## Lu2PtCoC2 [Pmmm]
MACE-MPA-0 (machine-learned potential) results
min. optical phonon freq. at Γ (imag. as negative): -31.90 cm-1

## HgZnSSe [R3m], -1.2% uniaxial strain along [0001]
PET-OMAD-S (machine-learned potential) results
min. optical phonon freq. at Γ (imag. as negative): 32.21 cm-1

## Zn7S5Se2 [R3m]
Stillinger-Weber (force field) results
min. optical phonon freq. at Γ (imag. as negative): 34.63 cm-1

## SrAl4 [I4/mmm]
PBE+D3(BJ) results
min. optical phonon freq. at Γ (imag. as negative): 67.10 cm-1

## TaSnS2Te2 [Imm2]
SevenNet-l3i5 (machine-learned potential) results
remark: doubtful: it relaxed to a cell whose proportions differ from the given one's by over 8%
min. optical phonon freq. at Γ (imag. as negative): 21.97 cm-1

## Au2PdAg [F-43m]
r2SCAN results
min. optical phonon freq. at Γ (imag. as negative): 99.90 cm-1

## FePd [R-3m]
MEAM (force field) results
min. optical phonon freq. at Γ (imag. as negative): 90.81 cm-1

## SnPb2Ge3 [I-4m2]
PBE results
min. optical phonon freq. at Γ (imag. as negative): 31.14 cm-1

## Ru3Rh [Pm-3m]
PBE results
min. optical phonon freq. at Γ (imag. as negative): 118.7 cm-1

## YGaAl2N4 [Pm]
PBEsol results
min. optical phonon freq. at Γ (imag. as negative): 118.2 cm-1
average electronic part of the relative permittivity: 5.829
direction-averaged n(0): 2.414

## B2 MgTl, (001)-plane biaxial strain: +1.5%, cell clamped out of plane
PET-MAD-S 1.6 (machine-learned potential) results
min. optical phonon freq. at Γ (imag. as negative): 136.2 cm-1

## InGaP2 [P3m1], under biaxial strain of +1.5% in the (0001) plane
PET-OMat-S+D3(BJ) (machine-learned potential) results
min. optical phonon freq. at Γ (imag. as negative): 44.05 cm-1